monoclinic ZrO2 in P21/c, H_i-Ca_Zr, charge 0, spin 1/2, about C1 symmetry, nucleus: Zr with 7 O at 2.05 to 2.32 Å, 2.14 Å from the atom with the most spin by DD-PBE0 on HSE06 geometries (remark: this charge is never the stable one; the isotropic part is numerically unsure by about 3 MHz; the isotropic part lacks core polarization) → isotropic ⁹¹Zr hyperfine coupling a 9.14 MHz
ordered Hf0.5Zr0.5O2 in Pc, W_Hf-Mg_Hf, polar orthorhombic phase, Hf and Zr in alternate (001) planes, charge -1, spin 1/2, about C1 symmetry, nucleus: Zr with 7 O at 2.02 to 2.26 Å, 3.44 Å from the atom with the most spin by HSE06 hybrid DFT (remark: hardly checked against measurements for such a metal; the isotropic part is numerically unsure by about 3 MHz; the isotropic part lacks core polarization) → isotropic ⁹¹Zr hyperfine coupling a -14.4 MHz